DFT results

Crystal; System; Method; Remark; Surface energy [J/m²]; measured
molybdenum; (110)-oriented surface, 11.0 Å film; PBEsol; doubtful: it includes the strain energy of another functional's geometry; 3.2; Mo (Im-3m): mean surface energy = 1.96 J/m² (at melting point)